The (11-20) surface of Ga2AlPAs2 (space group P3m1) (6.0 Å film) was studied in DFT (PBE), where its mean NN distance equals 2.417 Å, its slab thickness between the outermost nuclei equals 4.572 Å and its minimum nearest-neighbour distance equals 2.338 Å.